Compound & Space group & Case & Theory & Remark & Result \\
\hline
Sr2MgSb2 & Cmc21 & interstitial H & HSE06 & - & transition level above valence band (+1/-1) 0.64 eV; transition level below conduction band (+1/-1) 0.72 eV \\
CaGeO3 & P-1 & F substituting for O, Wyckoff position 2i (0.36, 0.88, 0.62) & r2SCAN with HSE06 band edges & - & transition level above valence band (+1/-1) 3.71 eV; transition level below conduction band (+1/-1) 1.51 eV \\
La7GdO12 & I212121 & (101) surface, terminated by La over LaGdO6, from the bulk band edges & HSE06 & - & ionization energy 5.14 eV \\
Pt3Ge2 & Cmcm & neutral Ge vacancy, site 4a at 0 0 0, Ge-rich & r²SCAN & - & unrelaxed formation energy 1.51 eV; change of net moment 0.0 μB \\
B2 NiAl & Pm-3m & Ta in dilute solid solution & r²SCAN & it replaces Al & heat of solution at saturation 0.52 eV; change of volume 7.1 Å³ per solute atom \\
Sr3CaIrO6 & R-3c & (02-21) surface, terminated by O (out of SrCaO2) over O, Sr, Ir, Sr and O, from the bulk band edges & r²SCAN & - & electron affinity 3.27 eV \\
CuB0.125In0.875S2 & I-42d & disordered solid solution & HSE06 & - & calculated band gap 1.39 eV \\
SrBiO2Br & Cmcm & Br-site vacancy & DD-RSH-CAM & - & transition level above valence band (+1/0) 4.05 eV; transition level below conduction band (+1/0) 1.22 eV \\